Simulation summary

Y3Pt2Ni3 (P-62m), on the lattice of Y3Pt2Au3 / PBEsol / average DOS within approximately ±0.2 eV of the Fermi level 0.775 states/eV per atom
MoCo4Al5 (P4/mmm), under biaxial strain of -2% in the (100) plane / MS-PBEl (remark: doubtful: the average over energy may be far from the value at the Fermi level itself, and can even change the other way) / average DOS within approximately ±0.2 eV of the Fermi level 0.559 states/eV per atom
alpha-Ta2C (P-3m1), (11-20) biaxial strain, ε_∥ = +3%, ε_⊥ = 0 / TASK / average DOS within approximately ±0.2 eV of the Fermi level 0.220 states/eV per atom
CrHf2Pd (Fm-3m) / vdW-DF-C09 / average DOS within approximately ±0.2 eV of the Fermi level 0.750 states/eV per atom
Sc4SbS3 (I4/mmm) / SOGGA / average DOS within approximately ±0.2 eV of the Fermi level 0.503 states/eV per atom
Y4Ag3Zn (P4/mmm) / WC / average DOS within approximately ±0.2 eV of the Fermi level 0.733 states/eV per atom
Mg4RhPd2Ag (R-3m), constrained to the Mg4RhNi2Ag lattice / PBEsol / average DOS within approximately ±0.2 eV of the Fermi level 0.421 states/eV per atom
Sc2Ti6N (Fm-3m), +1.5% uniaxial strain along [001] / PBEsol / average DOS within approximately ±0.2 eV of the Fermi level 1.293 states/eV per atom / strain energy E_s 0.816 meV per atom / stress along the uniaxial loading direction (positive for tension) 0.983 GPa
Mo2Ru3 (P3m1), at 8 GPa / rSCAN / average DOS within approximately ±0.2 eV of the Fermi level 0.853 states/eV per atom
CsCl-type LaSb / PBEsol / average DOS within approximately ±0.2 eV of the Fermi level 0.900 states/eV per atom / average band velocity magnitude at E_F 3.399 10⁵ m/s
Mg2Si3 (Pnnm) / PBEsol (remark: doubtful) / average DOS within approximately ±0.2 eV of the Fermi level 0.445 states/eV per atom
RuNi4Si5 (Cmmm) / PBEsol / average DOS within approximately ±0.2 eV of the Fermi level 0.347 states/eV per atom
PtTaSe4 (C2/m) / rev-vdW-DF2 / average DOS within approximately ±0.2 eV of the Fermi level 0.553 states/eV per atom
Ca2IrGaO6 (C2/m), under biaxial strain of +0.75% in the (010) plane / GAM / average DOS within approximately ±0.2 eV of the Fermi level 0.407 states/eV per atom / spin polarization ratio near the Fermi energy -89.72 % / largest on-site spin moment 1.046 μB
Pb2CdSSe2 (I4mm), (001) biaxial strain, ε_∥ = +1.6%, ε_⊥ = 0 / LDA / average DOS within approximately ±0.2 eV of the Fermi level 0.085 states/eV per atom
Ti2TaIr (Ama2) / BEEF-vdW / average DOS within approximately ±0.2 eV of the Fermi level 1.063 states/eV per atom